* Ru2Si in P-62m: r2SCAN meta-GGA root-mean-square Fermi velocity 2.21 10⁵ m/s, plasma frequency along a 1.99 eV, plasma frequency along b 1.99 eV, plasma frequency along c 2.95 eV
* InOCl in R3m, rhombohedral, (01$\bar{1}$5)-oriented surface: r2SCAN+rVV10 (remark: may be polar) surface energy 0.67 J/m²
* PuV$_{2}$O$_{7}$ in Pa$\bar{3}$, cubic, element: O: r2SCAN meta-GGA energy of a vacancy of O in a face 3.14 eV
* Ga$_{2}$Ir$_{3}$Se$_{4}$ in P2$_{1}$/c, monoclinic: r2SCAN meta-GGA bulk modulus 132 GPa
* Rb$_{3}$AlO$_{3}$ in C2/m, monoclinic: r2SCAN meta-GGA density 4.04 g/cm³, energy above competing phases -62 meV/atom, cohesive energy 4.16 eV/atom
* La$_{17}$ScZn$_{18}$Si$_{18}$ in P$\bar{6}$m2, hexagonal: r2SCAN meta-GGA formation energy -0.70 eV per atom
* CaZn$_{4}$O$_{5}$ in Cmc2$_{1}$, orthorhombic: HSE06 hybrid DFT formation energy -1.80 eV per atom
* Ga$_{2}$AlIrO$_{6}$ in P2$_{1}$/m, monoclinic, (100)-oriented surface: r2SCAN meta-GGA surface energy 0.95 J/m²
* Sr$_{8}$CrSn$_{7}$O$_{24}$ in P$\bar{1}$, triclinic: r2SCANh density 6.35 g/cm³, energy above competing phases 17 meV/atom
* Ti$_{3}$CN in P3$_{1}$12, trigonal: r2SCAN meta-GGA mean surface energy of the equilibrium shape 1.98 J/m², share of the equilibrium shape on its main form of face 93 %, flatness of the equilibrium shape 1, elongation of the equilibrium shape 1.01, sphericity of the equilibrium shape 0.83, formation energy of a 5 nm particle -1.075 eV per atom
* Sc2InO in Cmcm, neutral In vacancy: r2SCAN meta-GGA change of the net moment by a vacancy 0.00 μB
* TiGe53 in F-43m: r2SCANh calculated band gap 0.98 eV
* Cs$_{2}$NaGaF$_{6}$ in Fm$\bar{3}$m, cubic: PBE0 formation energy -2.93 eV per atom
* Ba$_{3}$BeO$_{4}$ in R$\bar{3}$c, rhombohedral, start: r²SCAN: G₀W₀@r2SCAN least direct gap by G0W0 from r2SCAN 4.80 eV, excess of the least direct gap over the band gap by G0W0 from r2SCAN 0.07 eV
* BeB2O4 in Cc: r2SCAN meta-GGA formation energy -2.68 eV per atom
* KBeAs in P63/mmc: r2SCAN+rVV10 net magnetic moment 0.00 μB per atom